amorphous Si3N4 surface terminated with 4.3 NH2 and 4.3 NH per nm², etch step (*N)2(*NH)Si(OH) + H2O(g) → (*N)(*NH)Si(OH)2 + *NH (H2O breaking the Si-N back bond (to *N), with a neighbouring group of the surface as the proton's relay), cleavage of the 1.86 Å bond of the Si initially coordinated by O at 1.64 Å and N at 1.71, 1.79 and 1.86 Å, cell area 1.16 nm² by r²SCAN+rVV10 (remark: one patch of a glass that a learned potential made; one site of one small amorphous model; the surface is metastable, as it has a lower form) -> change in zero-point energy from the adsorbed reactant to the transition state -0.03 eV, zero-point energy correction to the TS energy with respect to the isolated reactants 0.06 eV, ΔZPE for reactant adsorption 0.09 eV
Ge(100)-(2×1) with SH-Ge-Ge-H dimers, all oriented the same way along the row, reaction S-H* + SiH3(NiPr2) → S-SiH3* + HNiPr2 (first ligand exchange), 1.28 nm² supercell by r²SCAN+rVV10 -> difference in zero-point energy between the transition state and the adsorbed state -0.04 eV, ZPE correction to the transition state energy, referenced to the separated reactants -0.03 eV, zero-point correction to E_ads before reaction 0.01 eV, ΔZPE of reaction (separated reactants → separated products) 0.10 eV
clean Si0.5Ge0.5(001)-(2×1) with ain-plane = a_Si (ε = −2.0%), reaction N (adatom) + Si (top layer) → N (top layer) + Si (adatom) (an adatom's exchange into the top layer), 2.36 nm² supercell by r²SCAN+rVV10 (remark: a bare dimer is flat rather than buckled in some state; one random arrangement of the alloy) -> ZPVE correction to the energy barrier, referenced to an intermediate -0.05 eV, difference in zero-point energy between products and reactants (products minus reactants) -0.03 eV
bare anatase TiO2(101) surface, ligand transfer O* + CF4 → O-CF3* + F*, which hands F to a top Ti atom (originally bonded to 5 O), 1.55 nm² supercell by r²SCAN+rVV10 -> ZPVE correction to the activation barrier from the adsorbed state -0.05 eV, ZPE correction to the transition-state energy (vs. separated reactants) -0.03 eV, ΔZPE of adsorption before reaction 0.02 eV, ZPE(product) − ZPE(separated reactants) 0.02 eV
α-cristobalite SiO2(101) surface with a single-silanol density of 4.9 nm⁻², reaction O-Fe(C5H5)* + HCOOH → O-Fe(O2CH)* + CpH (co-reactant's ligand exchange; following O-H* + FeCp2 → O-Fe(C5H5)* + CpH; the grafted Fe is bonded to one O and one OH of the surface), 1.63 nm² supercell by r²SCAN+rVV10 -> difference in zero-point energy between the transition state and the adsorbed state -0.14 eV, ZPE correction to the transition state energy, referenced to the separated reactants -0.10 eV, zero-point correction to E_ads before reaction 0.04 eV, ΔZPE of reaction (separated reactants → separated products) -0.03 eV
fluorinated β-Ga2O3(010) with 11.6 F/nm², ligand transfer F* + B(OCH3)3 → OCH3* + BF(OCH3)2, which hands OCH3 to a top Ga atom (originally bonded to 3 F and 2 O), 1.37 nm² supercell by r²SCAN+rVV10 (remark: the saddle may be that of another motion; the surface is metastable, as it has a lower form) -> ZPVE correction to the activation barrier from the adsorbed state 0.02 eV, ZPE correction to the transition-state energy (vs. separated reactants) 0.02 eV
hydroxylated bixbyite In2O3(111), with 3.4 bridging OH per nm², reaction O-H* + Si2Cl6 → O-Si(SiCl3)Cl2* + HCl (first ligand exchange; SiCl3 = trichlorosilyl), 1.78 nm² cell by r²SCAN+rVV10 (remark: a more strongly bound state lies off this path; other bonds change too) -> difference in zero-point energy between the transition state and the adsorbed state -0.07 eV
(110) surface of silicon with every outermost atom terminated by a single hydrogen atom, etch step (*Si)(*SiH)2SiH + H2O(g) + H2O(g) → (*SiH)2SiH(OH) + *SiH + H2O(g) (H2O breaking the Si-Si back bond, with a second H2O as the proton's relay), cell area 1.25 nm² by r²SCAN+rVV10 (remark: the saddle covers only a later part of the step) -> change in zero-point energy from the adsorbed reactant to the transition state 0.00 eV, zero-point energy correction to the TS energy with respect to the isolated reactants 0.12 eV
clean Ni(100) surface, etch step CH3Cl(g) → CH3 (on 2 Ni) + Cl (on 4 Ni) (CH3Cl breaking its C-Cl bond), 0.96 nm² supercell by r²SCAN+rVV10 -> ZPVE correction to the activation barrier from the adsorbed state -0.09 eV, ZPE correction to the transition-state energy (vs. separated reactants) -0.07 eV, ΔZPE of adsorption before reaction 0.02 eV, ZPE(product) − ZPE(separated reactants) -0.07 eV
3C-SiC(001)-2×1:H, reaction SiH4(g) + H* → SiH3* + H2(g) (exchange with a surface group; the molecule's Si atom gives one of its own H atoms to the leaving group, and takes the surface's) at a surface Si atom, 1.52 nm² supercell by r²SCAN+rVV10 -> difference in zero-point energy between the transition state and the adsorbed state -0.12 eV, ZPE correction to the transition state energy, referenced to the separated reactants -0.09 eV, zero-point correction to E_ads before reaction 0.04 eV, ΔZPE of reaction (separated reactants → separated products) -0.11 eV
α-Al2O3(0001) hydroxylated to 15.3 bridging OH/nm², reaction O-Ti(OiPr)3* + H2O → O-Ti(OH)(OiPr)2* + iPrOH (co-reactant's ligand exchange; following O-H* + Ti(OiPr)4 → O-Ti(OiPr)3* + iPrOH; the grafted Ti is bonded to one O and two OH of the surface), cell area 1.37 nm² by r²SCAN+rVV10 -> ZPE(TS) − ZPE(adsorbed reactants) -0.07 eV, ZPE correction to the TS energy (relative to separated reactants) 0.04 eV, zero-point correction to the adsorption energy of the unreacted molecule 0.11 eV, ΔZPE (separated reactants → separated products) 0.07 eV
clean (110) InP, reaction Si2H6(g) → SiH3* + SiH3* (dissociative adsorption; SiH3 goes to the In atom and SiH3 to the P atom) at two top atoms that face each other across a trough (bare In and bare P), cell area 1.47 nm² by r²SCAN+rVV10 -> ZPE(TS) − ZPE(adsorbed reactants) 0.00 eV, ZPE correction to the TS energy (relative to separated reactants) 0.02 eV, zero-point correction to the adsorption energy of the unreacted molecule 0.02 eV, ΔZPE_rxn (separated reactants → product) 0.03 eV
hydroxylated monoclinic HfO2(-111), with 2.3 terminal OH, 2.3 bridging OH and 2.3 H2O per nm², reaction O-H* + AlCl3 → O-AlCl2* + HCl (first ligand exchange), 1.31 nm² cell by r²SCAN+rVV10 (remark: other bonds change too) -> ZPE(TS) − ZPE(adsorbed reactants) -0.15 eV, ZPE correction to the TS energy (relative to separated reactants) -0.09 eV, ΔZPE (separated reactants → separated products) -0.10 eV
amorphous Si2N2O with 1.7 NH2, 3.4 OH and 3.4 NH per nm², etch step (*NH)2(*O)Si(OH) + HF(g) → (*NH)2SiF(OH) + *OH (HF breaking the Si-O back bond, with a neighbouring group of the surface as the proton's relay), at the Si that starts bonded to O at 1.62, O at 1.66, N at 1.70 and N at 1.73 Å, whose 1.66 Å bond breaks, 1.18 nm² cell by r²SCAN+rVV10 (remark: one patch of a glass that a learned potential made; one site of one small amorphous model; the saddle covers only a later part of the step; the surface is metastable, as it has a lower form) -> change in zero-point energy from the adsorbed reactant to the transition state -0.08 eV
(100) surface of LiF, ligand transfer F* + NbCl5 → Cl* + NbFCl4, which hands Cl to a top Li atom (originally bonded to 5 F), 1.18 nm² supercell by r²SCAN+rVV10 -> ZPVE correction to the activation barrier from the adsorbed state 0.01 eV, ZPE correction to the transition-state energy (vs. separated reactants) 0.02 eV, ΔZPE of adsorption before reaction 0.01 eV, ΔZPE of reaction (separated reactants → separated products) 0.00 eV
Pt(111) clean surface, reaction CoCp(CO)2 → Co(C5H5)(CO)* + CO* (dissociative adsorption), 1.07 nm² supercell by r²SCAN+rVV10 (remark: a structure isn't fully relaxed; its electronic state is in doubt) -> difference in zero-point energy between the transition state and the adsorbed state -0.02 eV, ZPE correction to the transition state energy, referenced to the separated reactants -0.02 eV, ZPE contribution to the overall reaction energy, from the separated reactants to the product -0.01 eV